Ti2Re2Se7Te (Pm, #6) / r2SCAN+rVV10 (remark: doubtful: it includes the strain energy of another functional's geometry) / enthalpy of formation -0.7 eV per atom
KZn4As3 (P4/mmm, #123) / r²SCAN / enthalpy of formation -0.4 eV per atom